{"compound": "cubic diamond (C)", "system": "V_C–Al_C, charge -2, spin 1/2, about C2h symmetry, nucleus: C with 3 C at 1.50 to 1.52 Å and 1 Al at 2.02 Å, with the most spin, mean of 4 alike", "method": "DD-PBE0 on HSE06 geometries", "isotropic ¹³C hyperfine coupling constant [MHz]": 75.1, "dipolar ¹³C hyperfine coupling constant T (A∥ = a_iso + 2T) [MHz]": 20.5, "atomic spin population (Voronoi partitioning) [electrons]": 0.179}
{"compound": "4H-SiC", "space_group": "P63mc", "system": "B on C's site next to Ga on Si's site, 4H polytype, charge -1, spin 1/2, on the hexagonal site of Si and the quasi-cubic site of C, about Cs symmetry, nucleus: C with 3 Si at 1.85 Å and 1 Ga at 1.98 Å, 3.31 Å from the atom with the most spin", "method": "r2SCAN on HSE06 geometries", "remark": "in a test radical the isotropic part was over 25% off the all-electron value", "isotropic ¹³C hyperfine coupling constant [MHz]": 9.29, "dipolar ¹³C hyperfine coupling constant T (A∥ = a_iso + 2T) [MHz]": 4.15}